We ran PBEsol on intermetallic Cu3Al in Pmmn, no. 59 and found that its density of states within about 0.4 eV of the Fermi energy is 0.312 states/eV per atom.
When the (101) surface of Ba4SnP (barium tin phosphide) in P4/mmm, no. 123 (d_slab = 13.7 Å) is calculated with r2SCAN+SOC, the WF is 1.67 eV.
When a neutral La antisite on the Ga site (La_Ga) in intermetallic La2Ga2Sn in P4/mbm, no. 127 (30-atom cell, chemical potentials of the pure elements) is calculated with PBEsol, the E_form is 2.11 eV.
When intermetallic CaSc4Zn5 in P4/mmm, no. 123 is calculated with r²SCAN, the mean atomic volume is 19.4 Å³/atom.
When a sheet of InGa3Se3S is calculated with HSE06 (remark: doubtful), the CBM depth below vacuum is 3.80 eV.
When a neutral Se-on-I antisite in Mo3Se3I in R-3 (28-atom cell) is calculated with HISS, the density of states within about 0.4 eV of the Fermi energy is 0.383 states/eV per atom.
When intermetallic TiTa2W2Mo4 in C2/m, no. 12 is calculated with PET-OMAD-S (machine-learned potential), the mean atomic volume is 15.9 Å³/atom.
We ran PET-MAD-S 1.6 (machine-learned potential) on TaNb3N5 (tantalum niobium nitride) in Cm, no. 8 and found that its mean atomic volume is 11.2 Å³/atom.
We ran r2SCAN-L on Pt14BiSi20 in P1 (far pair) and found that its density of states within about 0.4 eV of the Fermi energy is 0.267 states/eV per atom.
We ran HSE06 on S incorporated on the As sublattice (S_As) (site 2 of 2) in ordered HgGeP0.5As1.5 in C2, no. 5 (16.7% S substitution) and found that its theoretical energy gap between occupied and unoccupied states is 0.000 eV.
When the (100) surface of Fe2TlSe2 (iron thallium selenide) in I4/mmm, no. 139 (d_slab = 3.6 Å) is calculated with TM, the WF is 4.18 eV.
When a neutral Mo antisite on the Se site (Mo_Se) (site 4 of 4) in NbWMo2Se8 (niobium tungsten molybdenum selenide) in Imm2, no. 44 (24-atom cell, chemical potentials of the pure elements) is calculated with optB88-vdW (remark: doubtful: it includes the strain energy of another functional's geometry), the E_form is 3.48 eV.
When Re substituting for Sb (site 1 of 2) in hexagonal GeSb4Te7 in P-3m1 (1 in 12) is calculated with r²SCAN (remark: doubtful), the total spin moment ms of the cell is 0.444 Bohr magnetons and the maximum local spin moment is 0.224 Bohr magnetons.
When the (11-20) surface of TaVMoC2 (tantalum vanadium molybdenum carbide) in R3m, no. 160 (d_slab = 4.5 Å) is calculated with PBEsol, the density of states within about 0.2 eV of the Fermi energy is 0.758 states/eV per atom.
When a (101)-oriented intermetallic MgMo4Ir5 surface in P4/mmm, no. 123 (d_slab = 11.0 Å) is calculated with PBEsol, the WF is 4.40 eV.
When Lu substituting for La (site 2 of 2) in La3Pt2Ge4 in C2/m (11.1% Lu) is calculated with PBEsol, the density of states within about 0.4 eV of the Fermi energy is 0.528 states/eV per atom.
When the (11-20) surface of AgAlSe2 (silver aluminum selenide) in P3m1, no. 156 (d_slab = 5.6 Å) is calculated with r²SCAN, the ionization potential (IP) is 5.87 eV.
When FeB (iron boride) in I41/amd, no. 141 is calculated with SCAN+rVV10, the net magnetization is 0.77 μ_B/atom. In experiments on FeB (FeB type, Pnma), the saturation moment per atom is 0.56 μB (bulk magnetic measurements).
When WIrRhAl in I4/mmm is calculated with PBEsol+DMFT, the largest persistent d-electron local moment in the paramagnet is 0.045 Bohr magnetons, the instantaneous d-shell moment (maximum over sites) is 1.195 Bohr magnetons and the quasiparticle mass enhancement factor m*/mb is 1.028.
When a sheet of Hf3S4Se2 in P31m (3 layers) is calculated with rev-vdW-DF2 (remark: doubtful), the CBM depth below vacuum is 5.40 eV.
When HfCu2Si2 in I4/mmm is calculated with PET-MAD-S 1.6 (machine-learned potential) (remark: without LO-TO splitting), the ω_max(Γ) is 554 cm⁻¹.
We ran HSE06 on the (100) surface of Cs2ZnSnTe4 in I-42m (18.0 Å film) and found that its theoretical minimum vertical band gap is 1.898 eV.
We ran HSE12s on CaScHf2N4 (calcium scandium hafnium nitride) in Imma, no. 74 and found that its density of states within about 0.4 eV of the Fermi energy is 0.145 states/eV per atom.
When Sb incorporated on the Ge sublattice (Sb_Ge) in Ge2 Hf1 O8 Si1 in C2/m, no. 12 (substituted fraction x = 1/4) is calculated with HSE06 (remark: doubtful: it includes the strain energy of another functional's geometry), the substitution energy is 3.22 eV.